1. Mn2AgRbBr8 [P-3, trigonal]: HSE06 calculated least direct gap 0.41 eV
2. MoNbZr2C4 [R3m, rhombohedral]: r2SCAN states at the Fermi level 0.28 per eV per atom
3. MgGaAlTe3Se [P1]: HSE06 calculated least direct gap 2.58 eV, calculated band gap with spin-orbit coupling 2.16 eV, calculated least direct gap with spin-orbit coupling 2.35 eV
4. MnGa2Se3S [P1]: r2SCAN band centre from the valence band top (filled shells, Se 4p) -2.33 eV, electrons per atom (filled shells, S 3p) 4.7, band centre from the valence band top (filled shells, S 3p) -2.78 eV